DFT results

At the PBEsol ΔSCF on r2SCAN geometries level, a S substitutional on O adjacent to a Sc substitutional on Hf (S<sub>O</sub>–Sc<sub>Hf</sub>) in baddeleyite-type hafnium(IV) oxide (charge -1, on the O site with 3 Hf at 2.04 to 2.14 Å, atom: S with 1 Sc at 2.35 Å, 4 Hf at 2.37 to 3.15 Å and 8 O at 2.72 to 3.03 Å, part of the defect) (remark: such values missed their lab check, which had only other elements) shows a S 2p XPS chemical shift vs. S on the O site (q = 0) of -0.40 eV.

At the r2SCAN ΔSCF level, a Cl substitutional on S adjacent to a Nb substitutional on W (Cl<sub>S</sub>–Nb<sub>W</sub>) in tungstenite (tungsten(IV) sulfide) in P6<sub>3</sub>/mmc, #194 (2H polytype, at the measured lattice, charge 0, atom: S with 2 W at 2.40 Å and 1 Nb at 2.44 Å, 2.4 Å from the defect) (remark: such values missed their lab check, which had only other elements) shows a S 2p core-level shift relative to the perfect crystal of -0.29 eV, an initial-state component of the sulfur 2p XPS chemical shift, referenced to the defect-free host of -0.29 eV and a core-hole screening component of the sulfur 2p XPS chemical shift vs. the defect-free crystal of 0.00 eV.

According to HSE06 ΔSCF on r2SCAN geometries, an Ag substitutional on Zn adjacent to interstitial H (Ag<sub>Zn</sub>–H<sub>i</sub>) in zinc-blende ZnS (charge 0, atom: S with 3 Zn at 2.29 to 2.31 Å and 1 Ag at 2.42 Å, 2.4 Å from the defect) (remark: such values missed their lab check, which had only other elements) has a S 2p core-level shift relative to the perfect crystal of -0.34 eV.

At the HSE06 ΔSCF on r2SCAN geometries level, a S substitutional adjacent to a S substitutional (S<sub>C</sub>–S<sub>C</sub>) in carbon in Fd-3m, #227 (charge 0, atom: S with 1 S at 1.63 Å and 3 C at 1.72 Å, part of the defect) (remark: such values missed their lab check, which had only other elements; one k-point can split like atoms by about 0.3 eV) shows a S 2p XPS chemical shift vs. S on the C site (q = +2) of -5.44 eV.